| compound | space group | case | method | remark | defect formation energy without geometry optimisation [eV] |
|---|---|---|---|---|---|
| Co2AlSi2 | No. 164 | V_Si^×, Si-rich | r2SCAN meta-GGA | ends as Co on Si's site beside a vacancy of Co | 3.56 |
| ZnInAlO4 | No. 63 | V_In^×, In-rich | r2SCAN meta-GGA | - | 10.48 |
| Y3Ge4 | Cmcm | neutral Ge vacancy, site 4a at 0 0 0, Ge-rich | r2SCAN meta-GGA | - | 1.20 |
| Bi2RuO6 | No. 12 | V_Bi^×, 4i site at (0.18, 0, 0.61), Bi-rich conditions | r2SCAN meta-GGA | - | 7.23 |